First-principles data

Crystal & Symmetry & Case & Functional & Remark & Highest Γ-point phonon frequency [cm-1] \\
\hline
Sn$_{3}$Se$_{4}$TeS & Cm & - & r²SCAN+rVV10 & without LO-TO splitting & 284 \\
Mg$_{2}$NiAg$_{3}$ & R-3m & using the Mg$_{2}$NiCu$_{3}$ cell parameters & r2SCAN & without LO-TO splitting & 462 \\
VMo$_{2}$CrO$_{6}$ & R3 & - & r2SCAN & doubtful: the cells may be in different spin or electronic states, so their differences needn't come from the stated change; without LO-TO splitting & 675 \\
Hf$_{3}$MoN$_{4}$ & I4/mmm & - & PBEsol & without LO-TO splitting & 545 \\
Mg$_{2}$Cd$_{4}$S$_{3}$Se$_{3}$ & P3m1 & - & r2SCAN & without LO-TO splitting & 366 \\
HfTaNb$_{4}$N$_{6}$ & P-6m2 & - & PET-MAD-S 1.6 (machine-learned potential) & without LO-TO splitting & 680 \\
InP$_{2}$O$_{4}$Br & P4/mmm & - & PBEsol & without LO-TO splitting & 589 \\
ScTiO & P4/nmm & - & PBEsol & without LO-TO splitting & 453 \\
PbAg2SiS3Se & P1 & - & r2SCAN & without LO-TO splitting & 500 \\
Zn$_{6}$SSe$_{4}$Te & P3m1 & - & r2SCAN & without LO-TO splitting & 317 \\
TiCu$_{2}$Al & Fm-3m & +3% uniaxial deformation along [110], cell otherwise fixed & HSE06 & without LO-TO splitting & 288 \\
Cd2Be3S3Se2 & R3m & - & PET-MAD-S 1.6 (machine-learned potential) & without LO-TO splitting & 622 \\
Ta$_{4}$Ti$_{2}$C$_{3}$ & P3m1 & - & PBEsol & without LO-TO splitting & 672 \\
HfRuIrSi$_{2}$ & I-4m2 & - & PBEsol & without LO-TO splitting & 559 \\
ZrSn3S8 & R-3m & - & r²SCAN+D3(BJ) & without LO-TO splitting & 343 \\
PtN$_{2}$O$_{2}$ & R-3m & +1.5% (0001) biaxial strain & rev-vdW-DF2 & without LO-TO splitting & 2429 \\